An atomically thin sheet of Tl2ReBr6 (C2/m) (2L) was studied in rVV10 (remark: not the ground state), where its cleaving energy equals 0.30 J/m^2.

Within r²SCAN+D3(BJ), an atomically thin sheet of SnTiNb2S8 (Cm) (number of layers: 1) is found to have a cleaving energy of 0.41 J/m^2.